First-principles data

According to HSE06 with spin-orbit coupling, half-Heusler CaAuBi has an Eg (HSE06+SOC) of 0.00 eV and a signed inversion gap at the HSE06 level (positive if normal, negative if inverted) of -2.46 eV.
According to HSE06 with spin-orbit coupling, BiInTe3 in P21/m has an Eg (HSE06+SOC) of 0.23 eV and a signed inversion gap at the HSE06 level (positive if normal, negative if inverted) of 0.70 eV.